Crystal & Symmetry & Functional & Theoretical min. direct gap [eV] & Direction-averaged hole mass m_h (harmonic mean) [m_e] \\
\hline
monoclinic Cu2Se2SiTe2Zn & #5 & hybrid DFT (HSE06) & 1.351 & 0.285 \\